DFT results

At the r2SCAN level, Ba2In6Ge3 [P-62m] shows an ε2 at 3 eV excluding the intraband (Drude) term of 18 and an ε2 at 5 eV excluding the intraband (Drude) term of 3.6.

At the r2SCAN level, Hf5NbSi4 [P4/m] shows an ε2 at 0.5 eV excluding the intraband (Drude) term of 46, an ε2 at 0.75 eV excluding the intraband (Drude) term of 31, an ε2 at 1 eV excluding the intraband (Drude) term of 25, an ε2 at 1.25 eV excluding the intraband (Drude) term of 21, an ε2 at 1.5 eV excluding the intraband (Drude) term of 21 and an ε2 at 2 eV excluding the intraband (Drude) term of 18.

At the r2SCAN level, Cu3GaSe4 [I-42m] shows an average net Bader charge per Cu atom of 0.48 e, an average net Bader charge per Ga atom of 1.04 e and an average net Bader charge per Se atom of -0.62 e.

According to r2SCAN+U, CaCu3V4O12 [R-3] has a magnitude of e²qQ/h at the Cu site of 39.3 MHz and a frequency of the uppermost Cu NQR line of 19.7 MHz.

At the r2SCAN level, BaZn2Si2O7 [Cmcm] shows a n(Ba 5p) per atom summed over filled states of 5.9, a Ba 5p-band center vs. VBM (occupied states) of -10.51 eV, a n(Zn 3d) per atom summed over filled states of 9.9, a Zn 3d-band center vs. VBM (occupied states) of -3.89 eV, a n(Si 3p) per atom summed over filled states of 0.9 and a Si 3p-band center vs. VBM (occupied states) of -4.16 eV.

At the r2SCAN level, MgNb2Pt9 [P4/mmm] shows an ε2 at 0.5 eV excluding the intraband (Drude) term of 23, an ε2 at 0.75 eV excluding the intraband (Drude) term of 34, an ε2 at 1 eV excluding the intraband (Drude) term of 45, an ε2 at 1.25 eV excluding the intraband (Drude) term of 38, an ε2 at 1.5 eV excluding the intraband (Drude) term of 34 and an ε2 at 2 eV excluding the intraband (Drude) term of 35.

At the r2SCAN level, PtCu2Au [Pmmm] shows a real part of the dielectric function at 633 nm of -9.9 and an imaginary relative permittivity (2nk) at 633 nm of 22.

According to r2SCAN, Ag2AlSnS4 [I-4] has a Vzz(S) of 5.73 ×10²¹ V/m², an asymmetry parameter η of the S EFG tensor of 0.86, a magnitude of e²qQ/h at the S site of 9.62 MHz and a frequency of the uppermost S NQR line of 5.37 MHz.

According to r2SCAN, La2NpPuN6 [P21/c] has an electron effective mass for density of states calculations of 11 mₑ, a Nc at room temperature of 8.9e+20 per cm³, a ΔE to next CB (same spin) of 0.12 eV, a hole effective mass mh* of 8.7 mₑ, a valence band DOS mass of 7.1 mₑ and a Nv at room temperature of 4.7e+20 per cm³.

According to r2SCAN, Ta6Mo [R-3m] has a ΔEf of 0.0 eV per atom.

At the r2SCAN level, K3Pt2O6 [R-3] shows a D(EF) with spin-orbit interaction of 0.20 per eV per atom and a cohesive energy including spin-orbit coupling of 3.90 eV per atom.

According to r2SCAN, Sc4Pd2ZnGa [R-3m] has a real part of the dielectric function at 633 nm of 0.33 and an imaginary relative permittivity (2nk) at 633 nm of 8.0.

According to r2SCAN+rVV10, Ba2GdAlTe5 [P-1] has a largest magnetic moment from the spin density integrated over an atomic sphere of 7.02 μ_B.

At the r2SCAN+rVV10 level, strontium monoselenide [P63/mmc] shows an energy separation between the two highest valence bands of 0.00 eV.

At the r2SCAN level, SmY3V4O16 [C222] shows an effective mass of electrons along the crystallographic a axis of 1.0 mₑ, an electron effective mass along [001] of 1.4 mₑ and a me* along b of 1.4 mₑ.

At the r2SCAN level, NbCrP [P-62m] shows a minimum chromium–phosphorus bond distance d_min of 2.35 Å and a minimum niobium–phosphorus bond distance d_min of 2.60 Å.

According to r2SCAN, NiCuZnGa [F-43m] has a bare plasma frequency ωpl of 8.14 eV, an RMS Fermi velocity of 9.82 ×10⁵ m/s and a product of electrical resistivity ρ and carrier mean free path λ of 7.32 ×10⁻¹⁶ Ω m².

According to r2SCAN, KNa6Au4 [P-6m2] has a n(K 3p) per atom summed over filled states of 6.0, a normalized first moment of the occupied K 3p projected density of states about EF of -15.80 eV, a n(Au 5d) per atom summed over filled states of 9.9 and a normalized first moment of the occupied Au 5d projected density of states about EF of -4.17 eV.

According to r2SCAN+rVV10, Rb2K2ZnP2 [R-3m] has a minimum zinc–phosphorus bond distance d_min of 2.19 Å, a minimum potassium–phosphorus bond distance d_min of 3.39 Å and a minimum rubidium–phosphorus bond distance d_min of 3.41 Å.

At the r2SCAN+rVV10 level, K4Ce3ScS8 [R-3m] shows an average Bader volume per K atom of 21.1 Å³, an average Bader volume per Ce atom of 20.4 Å³, an average Bader volume per Sc atom of 10.9 Å³ and an average Bader volume per S atom of 33.8 Å³.

At the r2SCAN level, PdPt9Cu2 [P4/mmm] shows an absorption cross section per particle volume (C_abs/V) for a small sphere immersed in water, 400 to 700 nm of 13 μm²/μm³ and an absorption cross section per particle volume (C_abs/V) for a small sphere immersed in water, 700 to 1350 nm of 2.1 μm²/μm³.

At the r2SCAN+rVV10 level, Cs2PdSe8 [I41/acd] shows an effective mass of conduction electrons within the a–b plane of 1.4 mₑ and an electron effective mass along [001] of 0.70 mₑ.

At the r2SCAN level, AuP3 [Pmmn] shows a n(Au 5d) per atom summed over filled states of 9.5, a normalized first moment of the occupied Au 5d projected density of states about EF of -5.12 eV, a n(P 3p) per atom summed over filled states of 3.5 and a normalized first moment of the occupied P 3p projected density of states about EF of -5.11 eV.

At the r2SCAN level, Pd3In [Pm-3m] shows a G of 38.5 GPa, a Young's modulus of 107 GPa, a Poisson's coefficient ν of 0.39, a ρ of 11.3 g cm⁻³, a B of 161 GPa and a universal anisotropy index A^U of 3.2.